Simulation summary

formula & symmetry & theory & result \\
\hline
Zr$_{3}$La$_{5}$N$_{8}$ & R-3m & DFT (r2SCAN) & mean Bader basin volume (La) 19.1 Å³; mean Bader basin volume (Zr) 12.1 Å³; mean Bader basin volume (N) 14.6 Å³ \\
InHgPuSb & Pmmm & r2SCAN+rVV10 & mean Bader basin volume (Pu) 22.0 Å³; mean Bader basin volume (Hg) 25.6 Å³; mean Bader basin volume (In) 23.0 Å³; mean Bader basin volume (Sb) 28.7 Å³ \\
Ag$_{2}$RhMg$_{3}$ & P-3m1 & DFT (r2SCAN) & mean Bader basin volume (Mg) 5.8 Å³; mean Bader basin volume (Rh) 29.2 Å³; mean Bader basin volume (Ag) 26.9 Å³ \\
SnMnCu$_{2}$Te$_{3}$S & Cm & r2SCAN+rVV10 & mean Bader basin volume (Cu) 16.1 Å³; mean Bader basin volume (Mn) 16.3 Å³; mean Bader basin volume (Sn) 24.3 Å³; mean Bader basin volume (Te) 37.3 Å³; mean Bader basin volume (S) 26.4 Å³ \\
Al$_{8}$Mn$_{4}$Ce & I4/mmm & DFT (r2SCAN) & mean Bader basin volume (Ce) 20.4 Å³; mean Bader basin volume (Mn) 17.7 Å³; mean Bader basin volume (Al) 14.3 Å³ \\
C$_{11}$H$_{19}$NO$_{5}$ & P2$_{1}$ & r2SCAN+rVV10 & mean Bader basin volume (C) 7.4 Å³; mean Bader basin volume (H) 6.4 Å³; mean Bader basin volume (O) 15.6 Å³; mean Bader basin volume (N) 10.3 Å³ \\
Sn$_{4}$Ir$_{2}$Sc$_{5}$ & Pbam & DFT (r2SCAN) & mean Bader basin volume (Sc) 11.8 Å³; mean Bader basin volume (Ir) 25.9 Å³; mean Bader basin volume (Sn) 28.7 Å³ \\
CoZr$_{2}$As & Amm2 & DFT (r2SCAN) & mean Bader basin volume (Zr) 15.2 Å³; mean Bader basin volume (Co) 18.4 Å³; mean Bader basin volume (As) 22.4 Å³ \\
Ti3CAsN & P-3m1 & DFT (r2SCAN) & mean Bader basin volume (Ti) 8.6 Å³; mean Bader basin volume (C) 13.2 Å³; mean Bader basin volume (As) 20.6 Å³; mean Bader basin volume (N) 11.9 Å³ \\
CrRb$_{2}$Cl$_{3}$F & Immm & r2SCAN+U+rVV10 & mean Bader basin volume (Rb) 26.4 Å³; mean Bader basin volume (Cr) 11.1 Å³; mean Bader basin volume (Cl) 31.5 Å³; mean Bader basin volume (F) 15.1 Å³ \\
RhBaKO$_{3}$ & C2/m & DFT (r2SCAN) & mean Bader basin volume (K) 19.2 Å³; mean Bader basin volume (Ba) 24.0 Å³; mean Bader basin volume (Rh) 17.4 Å³; mean Bader basin volume (O) 14.8 Å³ \\
In$_{2}$AuBa$_{2}$ & Amm2 & DFT (r2SCAN) & mean Bader basin volume (Ba) 29.5 Å³; mean Bader basin volume (Au) 33.9 Å³; mean Bader basin volume (In) 37.8 Å³ \\
C$_{10}$H$_{14}$B$_{2}$Cl$_{4}$N$_{2}$O$_{4}$Pd & P-1 & r2SCAN+rVV10 & mean Bader basin volume (N) 12.8 Å³; mean Bader basin volume (H) 4.1 Å³; mean Bader basin volume (Pd) 20.1 Å³; mean Bader basin volume (B) 1.9 Å³; mean Bader basin volume (C) 10.6 Å³; mean Bader basin volume (O) 19.1 Å³ \\
Hf6AuAl2 & P-62m & DFT (r2SCAN) & mean Bader basin volume (Hf) 18.7 Å³; mean Bader basin volume (Au) 26.3 Å³; mean Bader basin volume (Al) 22.5 Å³ \\
C$_{12}$H$_{12}$Ho$_{2}$N$_{2}$O$_{16}$ & P-1 & r2SCAN+rVV10 & mean Bader basin volume (N) 10.5 Å³; mean Bader basin volume (H) 4.6 Å³; mean Bader basin volume (Ho) 12.5 Å³; mean Bader basin volume (C) 5.9 Å³; mean Bader basin volume (O) 15.7 Å³ \\
Am$_{2}$CeO$_{4}$ & Pbam & r2SCAN+U & mean Bader basin volume (Ce) 17.5 Å³; mean Bader basin volume (Am) 19.6 Å³; mean Bader basin volume (O) 13.9 Å³ \\